First-principles data

r²SCAN gives As1 Ga4 P2 Sb1 [Amm2, #38] (+3% uniaxial strain along [100], other dimensions held) a ΔE vs. the undeformed cell of 8.597 meV/atom and a σ (uniaxial, tension positive) of 3.908 GPa.

PET-OMAD-S (machine-learned potential) predicts that Li1 Pt7 [Fm-3m, #225] has a compression modulus of 229 GPa.

r²SCAN predicts that Mo2 Si6 W1 [C222, #21] (+3% biaxial strain in the (010) plane) has a cell length a of 4.723 angstrom, a cell parameter along the b axis of 7.844 angstrom, a length of lattice vector c of 6.786 angstrom, a ρ of 7.191 g/cm^3, a nearest-neighbor distance averaged over all atoms of 2.601 angstrom and a smallest first-neighbour distance of silicon of 2.593 angstrom.

HSE06@PBE gives rock-salt BaSe [Fm-3m] a calculated minimum direct energy gap of 3.064 eV. In the lab, it shows a smallest direct gap of 3.66 eV (NaCl structure, 2 K, at X).

GGA-PBE gives Ba1 O6 Pb1 Sn1 Sr1 [I-4, #82] (remark: without LO-TO splitting) a highest Γ-point phonon frequency of 629 cm⁻¹.

revPBE predicts that cubic Laves phase LuAl2 [Fd-3m, #227] (+1.5% biaxial strain in the (001) plane) has a D(E) averaged from about 0.2 eV below to about 0.2 eV above EF of 0.577 states/eV per atom.

LDA gives FeNi2 [Cmmm] (remark: doubtful: it includes the strain energy of another functional's geometry) a total-energy difference E − E(ordered I4/mmm) of -20.28 meV/atom.

HSE06@PBE predicts that As3 Ga5 In1 P3 [Pm, #6] has a calculated minimum direct energy gap of 1.630 eV.

PET-OMat-S (machine-learned potential) gives GaAlP2 [P3m1] (+1.5% uniaxial strain along [11-20]) a ΔE vs. the undeformed cell of 1.786 meV/atom and a σ (uniaxial, tension positive) of 1.821 GPa.

r²SCAN predicts that Ge1 Pt2 Si1 [Cm, #8] has a D(E) averaged from about 0.4 eV below to about 0.4 eV above EF of 0.229 states/eV per atom.

PET-OMat-S (machine-learned potential) predicts that Ba1 Hf1 Ir6 Si4 [P6/mmm, #191] has a volume of 16.8 Å3/atom.

LAK gives B1 zirconium mononitride a D(E) averaged from about 0.2 eV below to about 0.2 eV above EF of 0.338 states/eV per atom and an average Fermi velocity of 10.13 10⁵ m/s.

PET-OMat-S (machine-learned potential) predicts that RhCuAl4 [I422] has a lowest Γ-point phonon frequency excluding acoustic modes (imaginary reported as negative) of 126.5 cm⁻¹.

MS2 gives Ti2NBr [P-6m2] a D(E) averaged from about 0.2 eV below to about 0.2 eV above EF of 0.588 states/eV per atom and an average Fermi velocity of 2.708 10⁵ m/s.

vdW-DF-cx gives Re2 S3 Se1 [Cm, #8] a D(E) averaged from about 0.2 eV below to about 0.2 eV above EF of 0.285 states/eV per atom.

GGA-PBEsol predicts that Cd1 Mg6 Se3 Te4 [R3m, #160] has a directionally averaged hole effective mass (harmonic mean) of 0.361 mₑ.